Simulation summary

Task: estimate the HSE06 result for H interstitial near SiO₂ on both polar faces of GaN (1.5 Å into the amorphous SiO2 from interface 1, the Ga face, (0001), of GaN against SiO2, bonded to 1 O at charge +1, bonded to 1 Ga at charge -1) (remark: one site in one model; the H stays a proton, with its electrons on the stack's own atoms).
Answer: net spin moment (charge state 0) 1 μB, length of the H atom's shortest bond, to O (charge state 0) 0.975 Å, intrinsic atomic orbital (IAO) charge of the H atom (charge state 0) 0.43 e and largest Hirshfeld spin of one atom, on Ga (charge state 0) 0.52 μB

Q: What does HSE06 give for Ga at the As site near the interface of pseudomorphic In₀.₅Ga₀.₅As on an InP(001) substrate (3.8 Å from interface 1 on the In₀.₅Ga₀.₅As side, at a site with 2 Ga and 2 In nearest neighbours) (remark: one site in one model)?
A: The net spin moment (charge state +1) is 1 μB, the length of the Ga atom's shortest bond, to Ga (charge state +1) is 2.430 Å, the intrinsic atomic orbital (IAO) charge of the Ga atom (charge state +1) is -0.07 e and the largest Hirshfeld spin of one atom, on Ga (charge state +1) is 0.22 μB.